Simulation summary

When Sr$_{4}$Al$_{6}$O$_{12}$Te sodalite is calculated with r2SCAN, the bulk modulus is 87 GPa.
We ran r²SCAN+rVV10 on Rb$_{2}$TiTe$_{2}$Se (P-1, #2) and found that its bulk modulus is 14 GPa.
We ran r2SCAN on HfZr4N6 (C2/m) and found that its bulk modulus is 222 GPa.
We ran r²SCAN+U on CaV$_{3}$O$_{8}$ (C2/m, #12) and found that its bulk modulus is 70 GPa.
When Mg2NCl (R-3m) is calculated with r²SCAN+rVV10, the bulk modulus is 91 GPa.
When SnSe2 (P21/c) is calculated with r²SCAN+rVV10, the bulk modulus is 11 GPa.
When In$_{2}$AlN$_{3}$ (Cmc2$_{1}$, #36) is calculated with r2SCAN, the bulk modulus is 162 GPa.
We ran r2SCAN on Sr$_{6}$Cd$_{5}$ (Immm, #71) and found that its bulk modulus is 23 GPa.
When PtSi$_{3}$P$_{2}$ (P1, #1) is calculated with r²SCAN+rVV10, the bulk modulus is 137 GPa.
We ran r²SCAN+rVV10 on Cu$_{8}$Mg$_{16}$In$_{7}$WSe$_{32}$ (P1, #1) and found that its bulk modulus is 54 GPa.
We ran r2SCAN on ThHg2 (P63/mmc) and found that its bulk modulus is 88 GPa.
We ran r2SCAN on SrMgNi$_{2}$ (Pmma, #51) and found that its bulk modulus is 49 GPa.
When CdZn$_{4}$S$_{5}$ (R3m, #160) is calculated with r²SCAN+rVV10, the bulk modulus is 76 GPa.
We ran r2SCAN on Ba5Ag6 (Cmmm) and found that its bulk modulus is 24 GPa.
When ReGa$_{31}$Sb$_{24}$As$_{8}$ (Cm, #8) is calculated with r²SCAN+rVV10, the bulk modulus is 60 GPa.
We ran r²SCAN+rVV10 on VO(PO$_{4}$) (P4/n, #85) and found that its bulk modulus is 56 GPa.